Computed values

HSE06 on r2SCAN geometries gives an O atom (bonded to 1 In and 3 Zn; 3.20 Å from the defect) at an O vacancy holding one H (charge +1; as H on metal; the missing O was bonded to 1 Ga and 2 Zn; nearest metals Ga at 1.8 Å, Zn at 2.0 Å, Zn at 2.5 Å, Zn at 3.5 Å and Zn at 3.7 Å) in amorphous In-Ga-Zn oxide (In:Ga:Zn = 1:1:2) (remark: such values missed their lab check; a learned potential made the glass) a NQCC C_Q for ¹⁷O of 1.50 MHz.
LAK on r2SCAN geometries predicts that an O atom (bonded to 1 In, 1 Ga and 1 Zn at 1.87 to 2.01 Å) in InGaZnO4 in a low-density amorphous state at 5.53 g/cm³ (quenched sample no. 4, free of defects) (remark: such values missed their lab check; a learned potential made the glass) has a NQCC C_Q for ¹⁷O of 5.19 MHz.
HSE06 on r2SCAN geometries gives an O atom (bonded to 4 In; 3.52 Å from the defect) at interstitial H (charge -1; as a hydroxyl; nearest metals In at 2.5 Å, Ga at 2.5 Å, In at 2.6 Å, In at 2.6 Å and In at 2.9 Å) in amorphous oxide of In and Ga in the atomic ratio 2:1 (remark: such values missed their lab check; a learned potential made the glass; it may ionize in a larger cell; metals trap two of the electrons, and in HSE06 such forms are almost never as stable as charge +1; includes a lasting rearrangement of the glass) a NQCC C_Q for ¹⁷O of 3.16 MHz.
HSE06 on r2SCAN geometries predicts that an O atom (bonded to 1 In, 1 Ga and 2 Zn; 2.48 Å from the defect) at interstitial H (charge -1; as H on metal; nearest metals Ga at 1.6 Å, Zn at 1.9 Å, Ga at 2.5 Å, Zn at 3.2 Å and Zn at 3.5 Å) in amorphous mixed oxide of indium, gallium and zinc in the atomic proportions 1:3:6 (remark: such values missed their lab check; a learned potential made the glass; usually not the lowest form at this charge) has a NQCC C_Q for ¹⁷O of 3.55 MHz.